Compound; Method; Remark; ETS − EIS, with the adsorbed reactant as initial state [eV]; Transition-state energy referenced to the vapour-phase reactant [eV]
HCN* → CH* + N* on Ru(10-11); rev-vdW-DF2; this method missed its lab check; 0.85; -1.59
CH2NH* → CHNH* + H* on Mo(321); RPBE//rev-vdW-DF2; -; 0.47; -1.38